First-principles data

- indium gallium aluminum oxide In2GaAlO6 (R3), uniaxial strain ∥ [11-20]: -3%: MACE-MPA-0+D3(BJ) (machine-learned potential) volume per atom 10.7 Å^3/atom
- Cd6S3Se2Te (P3m1), -1.5% (0001) biaxial strain: DFT (PBEsol) calculated band gap 0.00 eV
- Mn2Ta2O7 (Fd-3m), spins ferromagnetic: DFT-LDA largest local spin magnetic moment μ_spin 4.468 μ_B
- Cd2SeTe (P3m1): bond-order (force field) Voigt–Reuss–Hill shear modulus 17.53 GPa, Young's modulus (Voigt–Reuss–Hill average) 46.10 GPa, C11 61.52 GPa, C12 28.94 GPa, C13 29.59 GPa, C33 75.66 GPa
- barium calcium titanium oxide BaCaTi2O6 (P4/mmm): DFT-LDA volume per atom 11.7 Å^3/atom
- LiYPCl (R3m): HSE06@PBE calculated Eg^dir 3.164 eV
- tantalum tungsten molybdenum sulfide TaW2MoS8 (P3m1): PBE+D3(BJ) ΔEf -1.02 eV atom⁻¹
- SSeW, freestanding sheet, +3.2% in-plane biaxial strain: PBEsol+SOC (remark: doubtful) valence band maximum below the vacuum level 5.00 eV